Computed values

[ωB97M-V on a saddle from the learned potential OrbMol-v2] gas-phase silylation Cu(Me-amd) + Si2H6 → Cu(SiH3) + SiH3N(C(CH3)(NCH3))(CH3), Me-amd: N,N'-dimethylacetamidinate (remark: not checked against measurements; DFT didn't confirm this saddle): saddle-point electronic energy on the singlet PES relative to the reactant asymptote = -62.7 kJ/mol
[PBE0-D3(BJ) on a saddle from the learned potential OrbMol-v2] gas-phase oxidative addition Ru(cymene) + SiH4 → RuH(cymene)(SiH3), cymene: p-cymene (remark: not checked against measurements; DFT didn't confirm this saddle): saddle-point electronic energy on the singlet PES relative to the reactant asymptote = 40.6 kJ/mol
[ωB97M-V on a saddle from the learned potential OrbMol-v2] gas-phase protolysis Ru(C2H5)Cp(CO)2 + HCl → RuCpCl(CO)2 + C2H6 (remark: not checked against measurements; DFT didn't confirm this saddle): ΔEel(separated reactants → TS) for step 2 of 2 on the singlet potential energy surface = 51.5 kJ/mol
[ωB97M-V on a saddle from the learned potential OrbMol-v2] homogeneous gas reaction in which IrH(PF3)3 oxidatively adds H2 to afford IrH3(PF3)3 (remark: not checked against measurements; DFT didn't confirm this saddle): ΔEel(separated reactants → TS) for step 1 of 2 on the singlet potential energy surface = -5.9 kJ/mol, ΔEel(separated reactants → TS) for step 2 of 2 on the singlet potential energy surface = -72.9 kJ/mol